Simulation summary

## SrGa$_2$S$_4$ (strontium gallium sulfide) (Fddd)
hybrid DFT (HSE06) results
magnetic moment: 0.00 μB per atom

## cinnabar-type HgO
r2SCAN+D4 results
magnetic moment: 0.00 μB per atom

## Lu-Ni-Cu-Be compound LuNi$_2$Cu$_2$Be (Cmmm)
DFT (PBEsol) results
magnetic moment: 0.00 μB per atom

## ZnAu2O4 (C2/m)
DFT (r2SCAN) results
magnetic moment: 0.00 μB per atom

## antifluorite Be$_2$B (Fm$\bar{3}$m)
DFT (PBEsol) results
magnetic moment: 0.00 μB per atom

## Cs2HgZnP2 (C2/m)
hybrid DFT (HSE06) results
magnetic moment: 0.00 μB per atom

## YMgCo4 (F-43m)
DFT (r2SCAN) results
magnetic moment: 0.93 μB per atom

## ZnSn$_4$Te$_5$ (zinc tin telluride) (P3m1)
r2SCAN+rVV10 results
magnetic moment: 0.00 μB per atom

## TlSbSe$_2$ (P2$_1$/c)
r2SCAN+rVV10 results
magnetic moment: 0.00 μB per atom

## ZrSi$_2$O$_6$ (C2/c)
DFT (r2SCAN) results
magnetic moment: 0.00 μB per atom

## LiCuSn$_2$TeSe$_2$ (R3m)
hybrid DFT (HSE06) results
magnetic moment: 0.00 μB per atom

## CaRhAl4As2 (R-3m)
DFT (r2SCAN) results
magnetic moment: 0.00 μB per atom

## CdFe$_2$F$_6$ (cadmium iron fluoride) (P4$_2$/mnm)
r2SCAN+U results
magnetic moment: 0.00 μB per atom

## CuTi$_3$S$_6$ (copper titanium sulfide) (R$\bar{3}$)
hybrid DFT (HSE06) results
magnetic moment: 0.05 μB per atom

## Ca-La-Rh compound CaLa$_3$Rh$_8$ (R3m)
DFT (r2SCAN) results
magnetic moment: 0.00 μB per atom

## Al$_2$Zr$_3$O$_6$(BO$_3$)$_2$ (R$\bar{3}$)
DFT (r2SCAN) results
magnetic moment: 0.00 μB per atom

## Ba-Pd compound BaPd (Cmcm)
DFT (r2SCAN) results
magnetic moment: 0.00 μB per atom

## gamma-Ca$_2$GeO$_4$
hybrid DFT (HSE06) results
magnetic moment: 0.00 μB per atom

## MoSeS (P$\bar{3}$m1)
r2SCAN+rVV10 results
magnetic moment: 0.00 μB per atom

## GdB2 (P6/mmm)
DFT (r2SCAN) results
magnetic moment: 2.47 μB per atom

## SbAs$_3$O$_6$ (Pc)
DFT (r2SCAN) results
magnetic moment: 0.00 μB per atom

## TlPbMn$_2$SeBr$_5$ (Amm2)
r2SCAN+U+rVV10 results
magnetic moment: 0.00 μB per atom

## GdAl2 (Fd-3m)
DFT (r2SCAN) results
magnetic moment: 2.52 μB per atom
measured: saturation moment per atom 2.37 μB (printed per Gd atom)

## Mg$_5$Ag$_2$Sb$_4$ (magnesium silver antimonide) (I$\bar{4}$)
DFT (r2SCAN) results
magnetic moment: 0.00 μB per atom